Formula  Space group  System  Method  Remark  Result
amorphous SiO2 of ordinary density, built by bond switching  -  one HCl molecule, at one cell's bottleneck, centred 2.49 Å from the nearest atom of the undisturbed glass, closest contact H to O 2.55 Å  PBE0-D3(BJ) on r2SCAN+rVV10 geometries  not checked against measurements; the glass is a bond-switching model; the gas only turns or shifts at the saddle; the top is approximate, as no saddle converged  permeation barrier (highest point on the lowest-barrier path through the glass, relative to the free gas) 0.44 eV; percolation barrier for diffusion through the glass, measured from the deepest site 0.87 eV
gaseous SOF2  -  name: thionyl fluoride  binary-encounter-Bethe (BEB) theory on G0W0 levels//ωB97X-D3(BJ)  not checked against measurements  total electron ionization cross section at 200 eV 5.71 Å²; total electron ionization cross section at 500 eV 3.71 Å²; total electron ionization cross section at 1000 eV 2.34 Å²
GaP (gallium phosphide)  F-43m, cubic  Mn on Ga's site at the coherent twin boundary on (111), a rotation twin, charge -1  r2SCAN (VASP)  -  magnetic moment of Mn at the site nearest the fault plane 4.14 μB; m_Mn away from the fault (bulk-like site) 4.14 μB
InGaZnO4 in the amorphous state  -  O atom (bonded to 3 In and 1 Ga; to 2 In and 1 Ga without the defect; 3.14 Å from the defect) at an O vacancy holding two H (charge 0; as one H on metal and a hydroxyl; the missing O was bonded to 3 In; nearest metals In at 2.0 Å, In at 2.2 Å, In at 2.3 Å, Zn at 3.0 Å and In at 3.2 Å)  r2SCAN meta-GGA  not checked against measurements; a learned potential made the glass; includes a lasting rearrangement of the glass; with the core hole its sign may differ  initial-state ΔBE(O 1s) vs. the O mean in the defect-free film 0.71 eV; O 1s BE shift (initial state only, same atom, defective minus pristine) 0.51 eV
bare CoSi2(111), ending in a Si-Co-Si trilayer  -  ordered monolayer of the phosphonic acid C6H7O3P (R-PO(OH)2 → RPO3H* + ½ H2, R = phenyl), 4.1 molecules per nm², 2 per cell  rev-vdW-DF2  this kind of calculation missed its lab check; such changes were mostly too negative; a proton has passed between the heads, so the equation gives their average form; includes a rearrangement of the surface  coating-induced work function change -2.79 eV
Si(001)-(2×1) slab with the remaining surface sites passivated by hydrogen  -  gain peak (mostly the Si-H stretch of SiH bonded to two Si) in the infrared difference spectrum (after less before, reacting groups only, field normal to the surface, 20 cm-1 line width) of the step Cl* + H* → HCl(g) (with both atoms from the first of two neighbouring top atoms that aren't dimerised (SiH-Cl and SiH-H); each site atom also has an outer H), 2.4 nm² cell  r2SCAN+rVV10  not checked against measurements; the product may have lower forms  increase in infrared intensity per cell (equivalent single line of the same height) 11 km/mol
monoclinic HfO2  P21/c  In on Hf's site next to Ta on Hf's site, charge +1, spin 1/2, about C1 symmetry, nucleus: O with 1 Ta at 2.03 Å, 1 Hf at 2.04 Å and 1 In at 2.11 Å, 2.81 Å from the atom with the most spin  r2SCAN on HSE06 geometries  -  ¹⁷O quadrupolar coupling constant CQ 1.29 MHz; Voronoi spin population of the atom 0.026 electrons
3C-SiC  F-43m  Zn on Si's site, 3C polytype, charge +1, spin 3/2, about Td symmetry, nucleus: C with 3 Si at 1.87 Å and 1 Zn at 2.07 Å, with the most spin, mean of 4 alike  HSE06 hybrid DFT  -  carbon-13 contact hyperfine coupling 11.9 MHz; ¹³C anisotropic hyperfine parameter b (A∥ = a + 2b) 12.7 MHz; Voronoi spin population of the atom 0.438 electrons; PAW-sphere s spin population of the atom 0.013 electrons; local p-channel spin population (PAW-sphere projection) 0.242 electrons
vapor-phase ligand metathesis of WO2(C2H5)Cl with Zn(C2H5)2 giving WO2(C2H5)2 and Zn(C2H5)Cl  -  -  r2SCAN-D4//ωB97X-D3(BJ)  not checked against measurements  enthalpy of reaction at 298 K -23.8 kJ/mol
rutile TiO2  P42/mnm  W on Ti's site, charge 0, spin 1, about Cs symmetry, nucleus: Ti with 6 O at 1.93 to 2.00 Å, 3.56 Å from the atom with the most spin  PBEsol on HSE06 geometries  not checked against measurements  ⁴⁷Ti QCC -6.62 MHz
MoSi2 (molybdenum silicide)  I4/mmm, tetragonal  dissolved La, rich limits set by the pure elements or spontaneous vacancies, ignoring other compounds  RPBE on r2SCAN geometries  the same calculation in r2SCAN missed its lab check; may not be converged with the cell's size; this route is in doubt  equilibrium activation energy Q for diffusion via Si vacancies in the Mo-rich limit, measured from its lowest-energy site 1.02 eV; equilibrium activation energy Q for diffusion via Si vacancies in the Si-rich limit, measured from its lowest-energy site 1.71 eV
diamond-cubic Ge  -  Sb–Ga defect pair (SbGe–GaGe), at the measured lattice, charge 0  r2SCAN meta-GGA  such values missed their lab check; one k-point can split like atoms by about 0.3 eV  initial-state Ge 2p core-level shift (CLS) in binding energy vs. pristine bulk, mean over 3 atoms 3.0 Å from the defect centre -0.34 eV; initial-state Ge 2p core-level shift (CLS) in binding energy vs. pristine bulk, mean over 3 atoms 3.3 Å from the defect centre 0.19 eV; initial-state Ge 2p core-level shift (CLS) in binding energy vs. pristine bulk, mean over 5 atoms 4.2 Å from the defect centre -0.04 eV; initial-state Ge 2p core-level shift (CLS) in binding energy vs. pristine bulk, mean over 3 atoms 5.0 Å from the defect centre -0.09 eV
a-In–Ga–Zn–O with cation ratio In:Ga:Zn = 1:4:1  -  O atom (bonded to 3 Ga; to 1 In and 3 Ga without the defect; 3.97 Å from the defect) at an O vacancy holding one H (charge -1; as H on metal; the missing O was bonded to 1 In, 1 Ga and 1 Zn; nearest metals Ga at 1.5 Å, In at 1.8 Å, Zn at 2.3 Å, In at 3.4 Å and Ga at 3.6 Å)  r2SCAN meta-GGA  not checked against measurements; a learned potential made the glass; metals trap two of the electrons, and in HSE06 such forms are almost never as stable as charge +1; without the cell's charged background, about 0.2 eV higher per unit of positive charge; with the core hole its sign may differ  initial-state ΔBE(O 1s) vs. the O mean in the defect-free film 0.28 eV; O 1s BE shift (initial state only, same atom, defective minus pristine) -0.40 eV
clean GaSb(110)  -  reaction In (adatom) + Ga (top layer) → In (top layer) + Ga (adatom) (incorporation of an adatom), 1.58 nm² cell  r2SCAN+rVV10  not checked against measurements; includes a rearrangement of the surface  incorporation energy (negative if favorable) 0.30 eV
beta-Si3N4  P63/m, hexagonal  Si–Si defect pair (SiN–SiN), charge +1, spin 1/2, on the N site with 3 Si at a mean 1.73 Å and the N site with 3 Si at a mean 1.73 Å, about C3 symmetry, nucleus: N with 3 Si at 1.72 Å, 6.01 Å from the atom with the most spin  DD-PBE0 on HSE06 geometries  this charge is never the stable one  ¹⁴N isotropic hyperfine coupling constant 0.90 MHz; ¹⁴N anisotropic hyperfine constant b (A∥ = a + 2b) 0.18 MHz; ¹⁴N NQCC -1.93 MHz; Voronoi spin population of the atom 0.003 electrons
N_O near the a-HfO2/a-In3GaZn2O8 interface  -  2.6 Å into the amorphous In3GaZn2O8 from interface 1, at a site bonded to 3 In + 1 Zn  TASK  one site in one model; shallow levels aren't counted; includes a wider rearrangement of the stack; a more oxidized form may be more stable; its depth differs with its charge  stable defect charge at EF − EV = 0, with EV that of a-In3GaZn2O8 5 e; defect charge state with the Fermi level at the conduction band edge of amorphous In3GaZn2O8 -1 e